DFT results

[r2SCAN+rVV10] K2NiBr6 [Fm-3m]: volume = 28 Å³ per atom
[r2SCAN+rVV10] C3Se2Cl4 [P21/m, No. 11]: volume = 21 Å³ per atom
[PBE] W-Os compound W3Os [Pm-3n, No. 223]: volume = 16 Å³ per atom
[PBE] Ti2TaNb [F-43m]: volume = 18 Å³ per atom